When an added Hf atom in a-Ti42Si8N50 (seeded in the largest open-volume sites and relaxed, site-averaged) is calculated with RPBE on r2SCAN geometries (remark: not checked against measurements; a learned potential made the glass; the glass settled further at some sites), the solution energy referenced to bulk Hf is -1.09 eV.
We ran r2SCAN+rVV10 on Zn_3/graphene (lowest-energy structure found, unreacted with the surface) (remark: this method missed its lab check) and found that its energy gain per atom on clustering of isolated adatoms (positive if clustering is favorable) is 0.17 eV, its single-atom removal energy, referenced to an isolated adatom on the surface is 0.41 eV, its energy per atom relative to the bulk metal is 1.37 eV and its mean adsorption energy per atom relative to free atoms (positive = exothermic) is 0.31 eV.
We ran HSE06 on r2SCAN geometries on an In atom (bonded to 5 O and 1 H; to 6 O without the defect; 2.29 Å from the defect) at an O vacancy holding two H (charge +2; as one H on metal and a hydroxyl; the missing O was bonded to 3 In; nearest metals In at 2.0 Å, In at 2.3 Å, In at 2.7 Å, Zn at 2.8 Å and In at 3.5 Å) in a-InZnO (In:Zn = 5:1) (remark: such values missed their lab check, which had only other elements; a learned potential made the glass) and found that its ¹¹⁵In NQCC (C_Q) is -336 MHz.
When layered hexagonal GaN alloyed with Zn and Hf (16.7% and 16.7% of the cation sublattice, respectively), flat layers imposed (+2% biaxial strain relative to the wurtzite phase's (0001) plane, one Ga32Zn8Hf8N48 SQS cell) is calculated with PBEsol (remark: not checked against measurements), the relative energy with respect to the wurtzite film is 268.2 meV per formula unit.
When P at the Al site in the (111)-oriented Al3Sc/TiN coincidence-lattice interface with Ti-terminated TiN (area per solute 0.87 nm², supercell with 1:4 surface cells, rotation angle 0°, in-plane strains in TiN of -3.4% and -3.4%) is calculated with RPBE (remark: not checked against measurements; an idealized interface, with no sites tried inside the TiN), the E_seg at the most stable segregation site, relative to a substitutional site in bulk Al3Sc (negative if bound) is -0.59 eV.
When an F atom (in a molecule with no bond to the surface; bonded to C; one of 3 alike) of intact adsorbed CF3COOH on Si(100)-(2×1), with one OH and one H on each dimer, and every OH on the same side of the row (coverage 0.85 per nm²) is calculated with r2SCAN+rVV10 (remark: the surface is metastable, as it has a lower form; at best metastable, as a reacted form is lower), the d_F-C is 1.34 Å and the height along the surface normal, measured from the adsorbate-free slab's topmost heavy atom is 2.5 Å.
We ran rev-vdW-DF2 on the band of the bend of SiH bonded to two Ge and Si (mixed with the twist of SiH2 bonded to C and Si; 3 modes per cell) at the reacting site after the step SiH3CH3(g) → SiH2CH3* + H* (at the two atoms of one dimer (bare Si and bare Si)) on clean Si0.5Ge0.5(001)-2×1 (2.5 nm² cell) (remark: not checked against measurements; the product may have lower forms) and found that its out-of-plane IR intensity per cell is 0.3 km/mol.
When Pt incorporated on the Zr sublattice in monoclinic O2Zr (charge -3, spin 1/2, about C1 symmetry, nucleus: O with 2 Zr at 1.97 to 2.06 Å and 1 Pt at 2.21 Å, 2.21 Å from the atom with the most spin) is calculated with HSE06 (remark: this charge is never the stable one), the ¹⁷O A-tensor eigenvalue of smallest magnitude is -80.6 MHz, the ¹⁷O A-tensor eigenvalue of intermediate magnitude is -80.9 MHz, the oxygen-17 hyperfine interaction tensor eigenvalue farthest from zero is -112 MHz and the core correction A_1c to the ¹⁷O Fermi-contact hyperfine coupling is 7.57 MHz.
We ran r2SCAN+rVV10 on the etch step *Ga + *NH + HF(g) + NH3(g) → *Ga-F + *NH-H + NH3(g) (HF splitting its H-F bond over Ga and NH, with NH3 as the proton's relay) on GaN(10-10) surface with one NH2 on every surface Ga atom and one H on every surface N atom (0.99 nm² slab model) (remark: other bonds change too; the saddle covers only a later part of the step) and found that its zero-point correction to the activation barrier (from an intermediate) is 0.01 eV and its ZPE correction to E_TS (referenced to the separated reactants) is 0.07 eV.
When Ca on Y's site next to F on O's site in cubic Y2O3 in Ia-3 (charge -1, spin 1/2, on the Y site with 6 O at a mean 2.28 Å, about C1 symmetry, nucleus: Y with 6 O at 2.27 to 2.34 Å, 3.83 Å from the atom with the most spin) is calculated with HSE06 (remark: hardly checked against measurements for such a metal; the orbital term is left out, and may be large; the isotropic part lacks core polarization), the ⁸⁹Y isotropic hyperfine coupling constant is -25.5 MHz and the A_dip(⁸⁹Y) (A∥ = A_iso + 2A_dip) is -1.37 MHz.
When Ta diffusion along the Rh Σ5(001) twist GB (fcc) is calculated with PBEsol (remark: the same calculation in r2SCAN missed its lab check), the substitutional Ta energy relative to the most stable Ta site there is 0.00 eV, the energy of the Ta_Rh–v_Rh pair above the most favourable Ta configuration there is 1.32 eV and the interstitial or interstitialcy Ta defect energy, with the most stable Ta state there as zero is 1.72 eV.
When initially clean m-HfO2(-111) with an adsorbed HCl density of 5.3 × 10¹⁴ cm⁻² (A = 1.31 nm² per surface cell) is calculated with r2SCAN+rVV10 (remark: a rebuilt layer, which a real surface needn't reach), the mean Bader charge of added Cl bonded to 1 Hf is -0.70 e and the r(Cl-Hf), average bond length for added Cl atoms bonded to 1 Hf is 2.542 Å.
When an O atom (bonded to 3 In and 1 Ga at 1.88 to 2.51 Å) in a-InGaO (In:Ga = 1:2) (pristine, quenched model 3) is calculated with LAK on r2SCAN geometries (remark: such values missed their lab check; a learned potential made the glass; the sign means little, as η is near 1), the C_Q(¹⁷O) is -1.91 MHz.
We ran HSE06 on C on Si's site next to Sc on Si's site in 4H-SiC in P63mc (in its lowest form at each charge) (remark: its two charges lie on unlike sites or axes; not checked against measurements) and found that its (+1/0) charge transition level above the VBM at -1.5% hydrostatic volume change is 0.360 eV, its (+1/0) charge transition level above the VBM at +1.5% hydrostatic volume change is 0.155 eV, its thermodynamic transition level ε(+1/0) relative to the valence band maximum under -2% biaxial strain in the (001) plane is 0.559 eV, its CTL (+1/0) from the valence band edge at -1% strain, [100] uniaxial loading, most favourable orientation is 0.203 eV and its CTL (+1/0) from the valence band edge at +1% strain, [100] uniaxial loading, most favourable orientation is 0.113 eV.
When a surface Cu atom (bonded to H and 9 Cu, and to N of the adsorbate; 0.2 Å above the adsorbate-free surface's top heavy atom) beside the adsorbed product of the step N2H4 → NHNH2* + H* (N2H4 dissociates at a bond to H) on clean Cu(111) (adsorption density 1.14 nm⁻²) is calculated with RPBE ΔSCF on r2SCAN+rVV10 geometries (remark: the product may have lower forms), the Cu 2p3/2 binding energy (referenced to the Fermi level, calibrated to one measured line) is 932.59 eV and the Cu 2p3/2 chemical shift referenced to the substrate's own Cu 2p3/2 line is -0.22 eV.
When MoOCl4(a) → MoOCl3(a) + Cl(a) on Si-terminated Mo3Si(110) predosed to a coverage of 14.8 H atoms/nm² (lateral cell area: 1.35 nm²) is calculated with optB88-vdW//rev-vdW-DF2 (remark: the same calculation in rev-vdW-DF2 missed its lab check on clean surfaces' barriers; the saddle has no imaginary mode on a rigid slab; the layer rearranges into a higher form than its reference, and a lower one may exist), the transition-state energy relative to that on the clean surface, both referenced to the gas phase is 0.76 eV.
When the hafnium silicate model compound Si(OH)3-OHf(OH)3 undergoing Si–O cleavage by H3PO4 in aqueous medium (associative pathway, 3 additional explicit waters, etchant concentration 1 mol/L) is calculated with LC-ωPBE-D3(BJ)/SMD//B3LYP-D4 (remark: this method missed its lab check; the metal has fewer neighbors than in many solids, so may react far more easily than its film; the metal may hold too few waters; forms with a further bridge, which can be much lower, were left out), the ΔG‡(25 °C, largest rise from reactants or any earlier minimum) is 75.3 kJ mol⁻¹ and the decadic logarithm of the Eyring–Polanyi rate per bond in s⁻¹ at 25 °C with etchant at 1 mol dm⁻³ is -0.4.
We ran r2SCAN+rVV10//rev-vdW-DF2 on *CH3OH → *CH3O + *H on PF3*-precovered Mo(110), 3.6 PF3* nm⁻² (lateral cell area: 1.12 nm²) (remark: not checked against measurements) and found that its ΔE_r (each adsorbed species calculated separately) is -1.46 eV.
We ran G0W0@ωB97X-D3(BJ)//ωB97X-D3(BJ) on gaseous GaF2(NH2) (name: amidodifluorogallium) and found that its binding energy of occupied level 1, counted from the highest, with levels of like energy grouped is 11.0 eV.
When an added Co atom in a-Zn2SiO4 (average of the lowest-energy sites of the cells) is calculated with r²SCAN (remark: not checked against measurements; a learned potential made the glass), the (3+/2+) charge transition level above the VBM is 0.02 eV.
When an ordered monolayer of the phosphonic acid C12H11O3P (R-PO(OH)2 → RPO3H* + H*, R = biphenyl-4-yl, H* on a surface anion) on unmodified AlN (10-10) surface (1-molecule cell, 3.24 molecules/nm²) is calculated with r2SCAN+rVV10 on rev-vdW-DF2 geometries (remark: this kind of calculation missed its lab check; such changes were mostly too negative; protons moved, so the layer isn't quite the equation's product), the work function shift relative to the uncoated surface, from the vacuum potential step in the absence of band bending is 1.19 eV.
When one adsorbed Co atom on an Ni(100) substrate is calculated with r2SCAN+rVV10 (remark: this method missed its lab check on metal adatoms), the E_b of the adatom relative to the free atom (negative = bound) is -4.241 eV.
We ran HISS on an O vacancy in quartz-type GeO2 (total magnetization (μB): 0 for q = +2, 1 for q = +1) (remark: one charge is never the lowest (negative U); an unsure charge correction; such values missed their lab check) and found that its vertical absorption energy for exciting an electron from the defect at charge +1 to the conduction band is 5.38 eV and its vertical optical emission energy, defect to valence band, charge +1 before capture is 1.53 eV.
We ran PBEsol ΔSCF on r2SCAN+rVV10 geometries on a C atom (in C2H5N; bonded to 2 H and N, and to 2 Co of the surface) of the adsorbed product of the step NMe2* → MeN=CH2* + H* (earlier: NMe2 is adsorbed alone) on clean Co(0001) (adsorption density 1.19 nm⁻²) (remark: not checked against measurements; the product may have lower forms) and found that its core-level C 1s binding-energy shift (relative to C bonded to 3 H and N in gaseous HNMe2, after adding the adsorbate-free surface's work function) is -1.32 eV.